With HSE06 hybrid DFT, we obtain for the N–N complex (N<sub>O</sub>–N<sub>O</sub>) in anatase (titania) (charge -1, spin 1/2, about C1 symmetry, nucleus: Ti with 5 O at 1.92 to 2.00 Å and 1 N at 1.97 Å, 1.97 Å from the atom with the most spin) (remark: this charge is never the stable one) a ⁴⁷Ti hyperfine matrix eigenvalue with the smallest absolute value of 3.60 MHz, an intermediate-magnitude principal value of the ⁴⁷Ti hyperfine tensor of 3.94 MHz, a largest-magnitude principal value of the ⁴⁷Ti hyperfine tensor of 4.51 MHz and a core contribution to A<sub>iso</sub>(⁴⁷Ti) of -1.14 MHz.